O vacancy with 2 added H atoms near the amorphous HfO2/amorphous InGaZn4O7 interface, at a depth of 1.8 Å in amorphous InGaZn4O7 from interface 1 by r²SCAN (remark: one site in one model; a lower structure may be missing; the passivant doesn't stay bonded at the defect; not checked against measurements) → H binding energy, positive when bound, referenced to 2 separate H_i 5.8 Å into a-InGaZn4O7, E_F at the VBM of a-InGaZn4O7 0.65 eV, dissociation energy into 2 separate interstitial H atoms 5.8 Å into amorphous InGaZn4O7 (positive if bound), Fermi level at the conduction band minimum of amorphous InGaZn4O7 0.65 eV